Simulation summary

Compound, Symmetry, System, Method, Remark, Result
amorphous gallium-zinc oxide (5:1 Ga:Zn), -, "O atom (bonded to 3 Ga; 2.50 Å from the defect) at interstitial H (charge -1; as H on metal; nearest metals Ga at 1.6 Å, Ga at 2.3 Å, Ga at 2.6 Å, Ga at 3.0 Å and Ga at 3.2 Å)", LAK on r2SCAN geometries, such values missed their lab check; a learned potential made the glass; usually not the lowest form at this charge, ¹⁷O quadrupole coupling C_Q (eQV_zz/h) 5.69 MHz
atomic O on MeCp/Ru(0001) (1.9 MeCp per nm²), -, surface cell area 1.59 nm², RPBE//rev-vdW-DF2, the same calculation in rev-vdW-DF2 missed its lab check on clean surfaces; the clean surface's cell may differ in width, "E_ads − E_ads(clean surface), positive if weaker 0.03 eV"
decomposition of adsorbed NbF₅ to adsorbed NbF₄ and adsorbed F on silicon-terminated NbSi₂(101̄2) with 13.7 preadsorbed silicon atoms per square nanometer, -, surface cell area 1.53 nm², rev-vdW-DF2, this method missed its lab check on clean surfaces' barriers; the layer has a lower arrangement that the search missed, "transition-state energy relative to the gas-phase reactant -0.79 eV; change in transition-state energy from the clean surface, with both energies relative to the gas -0.09 eV"
AlAs, -, "substitutional Si on the Al site neighboring H at an interstitial site, charge 0, C3v symmetry, local vibrational mode: the highest of 2, mainly a stretch of Si-H", r2SCAN, -, deuterium isotopic shift Δν in the harmonic approximation (D substituted for the defect H) -507.9 cm⁻¹; ratio of harmonic wavenumbers before and after replacing the H atom in the defect with deuterium 1.395; isotopic shift Δν in the harmonic approximation (³⁰Si relative to ²⁸Si at the Si atom of the defect) -1.6 cm⁻¹
InGaZnO₄, P2/m, "substitutional W on the In site neighboring F at an interstitial site, Ga and Zn ordered in rows, charge +1, spin 1/2, on the In site with 6 O at a mean 2.19 Å, about Cs symmetry, nucleus: In with 6 O at 2.12 to 2.32 Å, 3.32 Å from the atom with the most spin, mean of 2 alike", HSE06, "sensitive to the k-mesh; rough, as it's sensitive to the k-mesh; the isotropic part lacks core polarization", ¹¹⁵In HFC tensor principal value closest to zero 19.4 MHz; A(¹¹⁵In) principal value (second largest in magnitude) 19.4 MHz; largest-magnitude principal value of the ¹¹⁵In hyperfine tensor 20.9 MHz
α-cristobalite SiO2(101) with 4.9 single silanols per nm², -, "reaction Y-O-H* + AlMe3 → Y-O-AlMe2* + CH4 (next cycle's ligand exchange; following O-H* + YCp3 → O-Y(C5H5)2* + CpH and then O-Y(C5H5)2* + H2O → O-Y(C5H5)(OH)* + CpH and then O-Y(C5H5)(OH)* + H2O → O-Y(OH)2* + CpH; the grafted Y is bonded to three O and one OH of the surface), 1.63 nm² cell", HSE06-D3(BJ)//r2SCAN+rVV10 with a ωB97M-V cluster correction, "r2SCAN+rVV10 missed its lab check on barriers; a surface group had already gained or lost an atom, unlike in the equation; the starting fragment isn't quite the equation's", transition-state energy above the adsorbed reactants 1.37 eV; relative energy of the TS (separated reactants = 0) -0.73 eV; E(TS) − E(adsorbed products) 1.78 eV
monoclinic HfO2, P21/c, "Lu on Hf's site next to Lu on Hf's site, net spin 1 μB at charge -1 and 0 μB at charge -2, in a metastable form at charge -1", HSE06, one charge is never the lowest (negative U); the pair isn't bound at some charges; from an extrapolated curve; such values missed their lab check, "lattice relaxation energy in charge state -1, starting from the relaxed structure of charge state -2 0.96 eV; SHR in charge state -1, from the geometry of charge state -2 32"
Mn bulk diffusion in Mo (bcc), -, -, r2SCAN, this method missed its lab check, Q (formation + migration) 4.36 eV
Si₄O₅N₂/Si(001) interface, -, "O atom (bonded to 2 Si at 1.60 to 1.61 Å with an angle of 164°; 3.5 Å from the defect's centre; 0.6 Å into the amorphous Si4O5N2 from the interface) at a Si dangling bond (backed by three Si, a model of the Pb1 centre) with added SH (charge 0; 0.4 Å into the Si from the interface) in a stack", PBEsol ΔSCF on HSE06 geometries, atoms' shifts narrowly missed their lab check; one small model of the interface, "O 1s core-electron binding energy shift (ΔCEBE), zeroed at the interior average of the amorphous Si₄O₅N₂ film without the defect -0.55 eV; initial-state O 1s CLS vs. the mean line of the defect-free a-Si₄O₅N₂ interior 0.01 eV; final-state shift ΔEFS(O 1s) vs. the mean line inside a-Si₄O₅N₂ without the defect -0.56 eV"
product complex of the gas-phase abstraction Co(tmeda)Cl2 + NH2 → Co(CH3N(CH3)CH2CHN(CH3)CH3)Cl2 + NH3, -, triplet; tmeda: tetramethylethylenediamine, ωB97M-V//ωB97X-D3(BJ), not checked against measurements; spin-contaminated, relative enthalpy at 298 K (vs. separated reactants) -119.1 kJ mol⁻¹
gas-phase dissociation Ti(NMe2)4⁺ → Ti(NMe2)3 + NMe2⁺ (rearranged), -, -, ωB97M-V//ωB97X-D3(BJ), not checked against measurements, ΔE of dissociation at 0 K 2.20 eV
4H-SiC, -, "substitutional Cl on the C site neighboring substitutional vanadium on the Si site, on the quasi-cubic site of C and the quasi-cubic site of Si, net spin 2 μB at charge +2 and 3 μB at charge +1", HISS, the spin is unsure, ΔQ in the one-dimensional configuration coordinate diagram (+2/+1) 1.60 amu^½ Å; largest atomic displacement between the +2 and +1 charge states 0.28 Å
the gas-phase protolysis Ni(EtCp)2 + CH3OH → Ni(CH3O)(EtCp) + EtCpH, -, EtCpH: 1-ethylcyclopentadiene, ωB97X-D3(BJ), -, r(Ni–C) of the reacting bond in the first reactant 2.18 Å; Ni–C Mayer bond order in the first reactant (reacting bond) 1.85; Hirshfeld charge of Ni in the first reactant 0.22 e; d(H–O) of the reacting bond in the second reactant 0.96 Å; second-reactant Mayer bond order for the H–O bond that undergoes reaction 0.98
the reaction Si(CH3)(N(CH3)2)* → SiN(CH3)2* + CH3* on W(110), -, -, RPBE//rev-vdW-DF2, -, "intrinsic activation energy of the surface step, from the adsorbed reactant 1.23 eV"
GaN, -, "substitutional Li on the Ga site neighboring substitutional Si on the Ga site, charge 0, Cs symmetry, local vibrational mode: the highest of 11, mainly a stretch of N-Si", r2SCAN, -, fraction of the mode's kinetic energy on one N atom 1.73 Å from the defect Si atom 0.71; fraction of the mode's kinetic energy localized on the defect's Si atom 0.23; inclination to the c axis of the motion of the silicon atom in the defect 6 deg
N_O with added H near the a-HfO₂/a-In₂O₃ interface, -, "d_int = 0.6 Å (in a-In₂O₃, from interface #1)", HISS, one site in one model; includes a wider rearrangement of the stack; not checked against measurements, "energy released on binding a free H atom, with the defect in charge state +2 both before and after 3.55 eV"
N vacancy complexed with OH near the Si₃N₄-Si(001) interface, -, "0.1 Å deep in Si, measured from interface 1", HISS, one site in one model; the passivant doesn't stay bonded at the defect; not checked against measurements, "ΔE_pass vs. O₂ and H₂ molecules, Fermi level at the Si midgap (exothermic < 0) -6.79 eV; ΔE_pass (from H₂O, 1/2 H₂ released, EF at Si midgap, negative if exothermic) -4.03 eV"
single copper atom on the (0001) face of osmium, -, -, PBEsol, the same calculation in r2SCAN+rVV10 missed its lab check on metal adatoms, "adatom adsorption energy, E_ads = E(slab+atom) − E(slab) − E(atom) -3.816 eV"
diamond cubic Si, Fd-3m, "Au on Si's site next to Te on Si's site, charge 0, spin 1/2, about Cs symmetry, nucleus: Si with 3 Si at 2.32 to 2.36 Å and 1 Au at 2.37 Å, 2.37 Å from the atom with the most spin, mean of 2 alike", r2SCAN on HSE06 geometries, -, site spin magnetisation (Voronoi-cell integration) 0.180 electrons
"hydroxylated α-Al2O3(1-102), with 4.1 terminal OH and 4.1 bridging OH per nm², after replacing 5.8 OH per nm² by F", -, 1.22 nm² cell, HSE06//r2SCAN+rVV10, "a rebuilt layer, which a real surface needn't reach; the starting surface has a lower form", vacuum-referenced VBM of the slab's upper half -8.31 eV; local LUMO energy in the slab's upper half (vacuum level as zero) -2.10 eV
"hydroxylated bixbyite In₂O₃(111), OH_br density = 3.4 nm⁻² (br = bridging)", -, "reaction O-H* + InMe2(dmp) → O-InMe2* + NMe2Pr (first ligand exchange; dmp = 3-dimethylaminopropyl), 1.78 nm² surface cell", RPBE//r2SCAN+rVV10, "r2SCAN+rVV10 missed its lab check on barriers; a higher saddle may lie on the way; the path ends above the lowest product, and the step's own rise may be far lower", "energetic span of the reaction path, desorption included (largest rise from any state to a later one) 1.47 eV"
bare Cu2O(111), -, "C atom (bonded to H and 2 O) of intact adsorbed HCOOH, coverage 0.81 per nm²", HSE06 ΔSCF on r2SCAN+rVV10 geometries, "its lab check passed, but had no case like this; another termination may be more stable; the surface is metastable, as it has a lower form; partly dissociated, with a bond stretched by over 18%; includes a rearrangement of the slab; less sure, as electrons probably drifted into a level that the hole pulls down", "C 1s core-level binding energy (CLBE, from the surface's pre-adsorption vacuum level, aligned to one measured peak) 293.70 eV"
ordered Hf₀.₅Zr₀.₅O₂, Pc, "substitutional F on the O site neighboring H at an interstitial site, O site, 1 Hf + 2 Zr neighbours at a mean 2.11 Å, net moment 1 μB at charge +1 and 0 μB at charge 0, metastable form at charge +1", r2SCAN, "one charge is never the lowest (negative U); from an extrapolated curve; such barriers missed their lab check, and real ones can be far lower", "Eb (Marcus), electron capture, q = +1 0.43 eV"
adsorbate-free Ge(100) with tilted dimers in a p(2×2) arrangement, -, "band of the symmetric C-H stretch of CH2 bonded to C and N (the lower in wavenumber of 2 such; one mode per cell) at the reacting site after the step Hf(NEtMe)4 → Hf(NEtMe)3* + NEtMe*, cell area 1.3 nm²", PBEsol, another conformer than in r2SCAN+rVV10; the product may have lower forms, d_avg of the bonds involved in the stretching mode 1.115 Å